BEEF-vdW gives Sn₂Sb₂Se₅ (Cm, monoclinic) an average volume per atom of 30.4 Å3/atom.

HSE06 predicts that ordered Sr₀.₇₅Ca₀.₂₅RuP (I4mm, tetragonal) has an average volume per atom of 23.6 Å3/atom.

r²SCAN+D3(BJ) predicts that ZrP₂O₆F₂ (P-3m1, trigonal) has an average volume per atom of 13.6 Å3/atom.

PET-MAD-S 1.6+D3(BJ) (machine-learned potential) predicts that Na₃H₂At (I4/mmm, tetragonal) has an average volume per atom of 20.3 Å3/atom.

SCAN gives MgScNO (P4/mmm, tetragonal) (under uniaxial strain of -2.4% in the [001] direction) an average volume per atom of 10.4 Å3/atom.

r²SCAN+rVV10 predicts that CoPdP (P4/nmm) has an average volume per atom of 12.3 Å3/atom.

MACE-MPA-0 (machine-learned potential) predicts that Li3PS4 (I-42m) has an average volume per atom of 19.7 Å3/atom.

vdW-DF3-opt1 predicts that Y4Ti4SiGe3 (I4mm) has an average volume per atom of 20.2 Å3/atom.

TM predicts that LaPd₄Zn (Cmmm, orthorhombic) (under biaxial strain of -3% in the (100) plane) has an average volume per atom of 17.3 Å3/atom.

MACE-MPA-0 (machine-learned potential) gives La₄Cu₂AuGe (Pmm2, orthorhombic) an average volume per atom of 26.7 Å3/atom.

MACE-MPA-0 (machine-learned potential) predicts that VCr₃B₈ (P6/mmm, hexagonal) has an average volume per atom of 7.6 Å3/atom.

BEEF-vdW gives ordered In₀.₅Al₀.₅Zr₃ (P4/mmm, tetragonal) an average volume per atom of 21.8 Å3/atom.